At the rev-vdW-DF2 level, Cu_Rh (q = 0) in RhCu (space group I41/amd) (32-atom host supercell) shows a N(E) within ~0.4 eV of EF of 1.140 states/eV per atom.

At the BEEF-vdW level, N_i (q = 0) in TaFePt14 (space group P4/mmm) (32-atom host supercell) shows a N(E) within ~0.4 eV of EF of 1.005 states/eV per atom, a DOS spin polarization near EF of -5.20 %, a total magnetization of the cell of 9.016 μB and a maximum atom-resolved spin moment of 3.222 μB.

According to EV93, Ca3GaN (space group Pm-3m) has a N(E) within ~0.4 eV of EF of 0.671 states/eV per atom.

At the r²SCAN level, Cu substituting for Pt in RhPt2ZnO6 (space group Cmmm) (1 in 6) shows a N(E) within ~0.4 eV of EF of 0.197 states/eV per atom and a DOS spin polarization near EF of -36.07 %.

At the r²SCAN level, Sn_Al (6-fold site) in La3NiAl5 (space group P-62m) (with 20% tin) shows a N(E) within ~0.4 eV of EF of 0.563 states/eV per atom.

At the WC level, Cu_Ni (next to 3 Fe and 9 Ni) in Fe3Co3Ni4 (space group P3m1) (with 25% copper) shows a N(E) within ~0.4 eV of EF of 1.093 states/eV per atom, a DOS spin polarization near EF of -36.06 %, a total magnetization of the cell of 13.6 μB and a maximum atom-resolved spin moment of 2.264 μB.

At the r2SCAN+rVV10 level, Pt_Ir in La2MnIr3 (space group R-3m) (1/12 substitution) shows a N(E) within ~0.4 eV of EF of 0.642 states/eV per atom, a DOS spin polarization near EF of -5.92 %, a total magnetization of the cell of 14.01 μB and a maximum atom-resolved spin moment of 3.709 μB.

According to LDA, Ni_Ga (q = 0) (11-fold site) in MgNi6Ga8 (space group R-3) (30-atom host supercell) has a N(E) within ~0.4 eV of EF of 0.450 states/eV per atom.

At the BEEF-vdW level, Ta substituting for Hf in Hf3Si (space group Pm-3n) (1 in 24) shows a N(E) within ~0.4 eV of EF of 1.081 states/eV per atom.

At the GGA-PBEsol level, Ca2RhNi3Sb4 (space group P-4m2) shows a N(E) within ~0.4 eV of EF of 0.601 states/eV per atom.

At the r²SCAN level, Ba2Mg3Ag (space group R-3m) shows a N(E) within ~0.4 eV of EF of 0.821 states/eV per atom.

According to r²SCAN, NbMoSe2Te2 (space group P-6m2) has a N(E) within ~0.4 eV of EF of 0.600 states/eV per atom.

At the optB88-vdW level, IrRh3Cu3 (space group P63/m) shows a N(E) within ~0.4 eV of EF of 1.029 states/eV per atom.

According to GGA-PBEsol, Mg_In in Ti4InSnC2 (space group P-6m2) (1/4 substitution) has a N(E) within ~0.4 eV of EF of 0.437 states/eV per atom.

According to HSE06, LaB8 (space group P6/mmm) has a N(E) within ~0.4 eV of EF of 0.282 states/eV per atom.

At the SCAN+rVV10 level, Ge_Si (next to 7 Hf, 1 Ni and 1 Si) in Hf3NiSi3 (space group C2/m) (1/18 substitution) shows a N(E) within ~0.4 eV of EF of 0.417 states/eV per atom.

At the optB88-vdW level, Sr2Al3Sn (space group R-3m) shows a N(E) within ~0.4 eV of EF of 0.422 states/eV per atom.

At the r2SCAN+rVV10 level, Pb substituting for Nb in L12 NbRu3 (space group Pm-3m) (1 in 8) shows a N(E) within ~0.4 eV of EF of 1.078 states/eV per atom.

At the AM05 level, Ag2AuSn (space group Cmcm) shows a N(E) within ~0.4 eV of EF of 0.324 states/eV per atom.

According to r²SCAN, Nb_Sc (7-fold site) in Sc4Ir3 (space group R-3m) (1/16 substitution) has a N(E) within ~0.4 eV of EF of 0.477 states/eV per atom.

At the GGA-PBEsol level, Hf substituting for Zr (site 2 of 3) in Zr7TiN8 (space group P4/mmm) (1 in 14) shows a N(E) within ~0.4 eV of EF of 0.332 states/eV per atom.

According to HSE06, MgNi2Cu3 (space group R-3m) has a N(E) within ~0.4 eV of EF of 0.421 states/eV per atom.

According to r²SCAN, Ca6La3Al2GaN3 (space group C2/m) has a N(E) within ~0.4 eV of EF of 0.751 states/eV per atom, a VRH shear modulus G of 36.33 GPa, a VRH Young's modulus of 89.98 GPa, a highest zone-center phonon frequency of the computed cell of 364.3 cm⁻¹, a ΔE_mix vs. P4/mmm Ca2LaAlN and P4/mmm Ca2LaGaN of 0.640 meV/atom and a Poisson's ratio (Hill) of 0.239.

According to r²SCAN, Ga_Sn in Pd2AuSn (space group P4/mmm) (1/8 substitution) has a N(E) within ~0.4 eV of EF of 0.451 states/eV per atom.